Task: estimate the DFT-HSE06 result for FrAg2CuTe2 (C2/m, no. 12) (on the lattice of FrAg2CuSe2).
Answer: elastic Debye temperature 113.9 K

Task: estimate the DFT-PBEsol result for CaPb2S3 (I4/mmm, no. 139).
Answer: elastic Debye temperature 263.4 K

Task: estimate the DFT-PBEsol result for Nb4Ru5Pt (C2/m, no. 12).
Answer: elastic Debye temperature 393.5 K

Q: What does DFT-PBEsol give for Hf2C (P-3m1)?
A: The elastic Debye temperature is 308.9 K.

Q: What does SevenNet-0 (machine-learned potential) give for In2Ga2As3Sb (Fmm2, no. 42)?
A: The elastic Debye temperature is 205.2 K.

Q: What does DFT-r2SCAN give for MnRh2In4 (P4/mmm, no. 123)?
A: The elastic Debye temperature is 277.3 K.

Q: What does DFT-PBEsol give for Li6H2ClF3 (Cm, no. 8)?
A: The elastic Debye temperature is 533.1 K.

Q: What does DFT-PBEsol give for PtAl (R-3m, no. 166) (on the lattice of PtCu)?
A: The elastic Debye temperature is 387.2 K.

Task: estimate the DFT-PBEsol result for Zr3Ta5N6 (C2/m, no. 12) (on the lattice of Ta5Nb3N6).
Answer: elastic Debye temperature 509.6 K

Q: What does PET-OMAD-S (machine-learned potential) give for Ba2PtCu (Amm2)?
A: The elastic Debye temperature is 162.3 K.

Task: estimate the DFT-r2SCAN result for Fe6IrAl (R-3m, no. 166).
Answer: elastic Debye temperature 406.8 K

Q: What does PET-OMAD-S+D3(BJ) (machine-learned potential) give for KBiSSe (R3m) (R3m order with 50% unlike pairs)?
A: The elastic Debye temperature is 230.9 K.

Q: What does DFT-PBEsol give for Pd3Cu3Ga2 (Pmmm, no. 47)?
A: The elastic Debye temperature is 350.0 K.

Q: What does N12 give for CdZnSe2 (P4/mmm, no. 123)?
A: The elastic Debye temperature is 252.1 K.

Q: What does DFT-PBEsol give for RhNiTi2Al4 (Imm2, no. 44)?
A: The elastic Debye temperature is 417.2 K.

Q: What does DFT-r2SCAN give for Ti5NbCo6 (Immm)?
A: The elastic Debye temperature is 369.8 K.